Simulation summary

compound & symmetry & method & result \\
\hline
LaAuZn4 & Cmcm & r2SCAN meta-GGA & mean atoms-in-molecules (AIM) charge on La 1.46 e; mean atoms-in-molecules (AIM) charge on Au -1.11 e; mean atoms-in-molecules (AIM) charge on Zn -0.09 e \\
MnCoGa$_2$ & P4/mmm, No. 123 & r2SCAN meta-GGA & mean atoms-in-molecules (AIM) charge on Mn 0.44 e; mean atoms-in-molecules (AIM) charge on Co -0.21 e; mean atoms-in-molecules (AIM) charge on Ga -0.11 e \\
lithium cobalt silicate & Pna2$_1$, No. 33 & r²SCAN+U & mean atoms-in-molecules (AIM) charge on Li 0.90 e; mean atoms-in-molecules (AIM) charge on Co 1.35 e; mean atoms-in-molecules (AIM) charge on Si 3.30 e; mean atoms-in-molecules (AIM) charge on O -1.61 e \\
CoPuF$_6$ & R$\bar{3}$, No. 148 & r²SCAN+U & mean atoms-in-molecules (AIM) charge on Co 1.60 e; mean atoms-in-molecules (AIM) charge on Pu 2.79 e; mean atoms-in-molecules (AIM) charge on F -0.73 e \\
BaLaMnTe$_4$ & P2$_1$/m, No. 11 & r²SCAN+rVV10 & mean atoms-in-molecules (AIM) charge on Ba 1.42 e; mean atoms-in-molecules (AIM) charge on La 1.74 e; mean atoms-in-molecules (AIM) charge on Mn 0.85 e; mean atoms-in-molecules (AIM) charge on Te -1.00 e \\
Sc$_2$HfZn$_3$ & P$\bar{3}$m1, No. 164 & r2SCAN meta-GGA & mean atoms-in-molecules (AIM) charge on Sc 1.44 e; mean atoms-in-molecules (AIM) charge on Hf 1.03 e; mean atoms-in-molecules (AIM) charge on Zn -1.31 e \\
alpha-gallium fluoride & - & r2SCAN meta-GGA & mean atoms-in-molecules (AIM) charge on Ga 2.25 e; mean atoms-in-molecules (AIM) charge on F -0.75 e \\
Ag$_3$ZnGaAl & P2$_1$/m, No. 11 & r2SCAN meta-GGA & mean atoms-in-molecules (AIM) charge on Ag -0.34 e; mean atoms-in-molecules (AIM) charge on Zn 0.21 e; mean atoms-in-molecules (AIM) charge on Ga -0.18 e; mean atoms-in-molecules (AIM) charge on Al 1.00 e \\
NiCu$_3$ & Imm2, No. 44 & r2SCAN meta-GGA & mean atoms-in-molecules (AIM) charge on Ni -0.08 e; mean atoms-in-molecules (AIM) charge on Cu 0.03 e \\
La$_3$PdIn$_{11}$ & P4/mmm, No. 123 & r2SCAN meta-GGA & mean atoms-in-molecules (AIM) charge on La 1.23 e; mean atoms-in-molecules (AIM) charge on Pd -0.88 e; mean atoms-in-molecules (AIM) charge on In -0.26 e \\
La5CoIn2 & Pbam & r2SCAN meta-GGA & mean atoms-in-molecules (AIM) charge on La 1.04 e; mean atoms-in-molecules (AIM) charge on Co -1.79 e; mean atoms-in-molecules (AIM) charge on In -1.70 e \\
RhPtAg & P4/nmm, No. 129 & r2SCAN meta-GGA & mean atoms-in-molecules (AIM) charge on Rh 0.13 e; mean atoms-in-molecules (AIM) charge on Pt -0.26 e; mean atoms-in-molecules (AIM) charge on Ag 0.13 e \\